the reaction MoOCl<sub>2</sub>(g) + e⁻ → MoOCl⁺(g) + Cl(g) + 2e⁻ was studied in PBE0-D3(BJ)//ωB97X-D3(BJ) (remark: not checked against measurements), where its thermodynamic threshold energy at 0 K equals 12.70 eV.
Within B2GP-PLYP-D3(BJ)//ωB97X-D3(BJ), the gas-phase dissociative electron attachment e⁻ + BMe(OMe)2 → B(OMe)2 + CH3⁻ (remark: not checked against measurements) is found to have a thermodynamic threshold energy at 0 K of 4.45 eV.
Within PBE0-D3(BJ)//ωB97X-D3(BJ), the gas-phase dissociative ionization e⁻ + SnMe3(NHMe) → SnMe3 + NHMe⁺ (rearranged) + 2 e⁻ (remark: not checked against measurements) is found to have a thermodynamic threshold energy at 0 K of 8.92 eV.
the gas-phase ion-pair formation e⁻ + MoCpH2 → MoH2⁺ (rearranged) + Cp⁻ + e⁻ was studied in B2GP-PLYP-D3(BJ)//ωB97X-D3(BJ) (remark: not checked against measurements), where its thermodynamic threshold energy at 0 K equals 8.77 eV.
the gas-phase dissociative ionization e⁻ + RuCl2Br → RuCl2⁺ + Br + 2 e⁻ was studied in B2GP-PLYP-D3(BJ)//ωB97X-D3(BJ) (remark: not checked against measurements), where its thermodynamic threshold energy at 0 K equals 11.65 eV.
Within B2GP-PLYP-D3(BJ)//ωB97X-D3(BJ), the gas-phase ion-pair formation e⁻ + ZnCl2(OMe2) → ZnCl2⁻ + Me2O⁺ + e⁻ (remark: not checked against measurements) is found to have a thermodynamic threshold energy at 0 K of 9.51 eV.
Within ωB97M-V//ωB97X-D3(BJ), the gas-phase dissociative electron attachment e⁻ + GeMe(OH)2 → Ge(OH)2⁻ + CH3 (remark: not checked against measurements) is found to have a thermodynamic threshold energy at 0 K of 0.90 eV.
the gas-phase dissociative ionization e⁻ + GeHMe3 → GeMe3 + H⁺ + 2 e⁻ was studied in B2GP-PLYP-D3(BJ)//ωB97X-D3(BJ) (remark: not checked against measurements), where its thermodynamic threshold energy at 0 K equals 17.14 eV.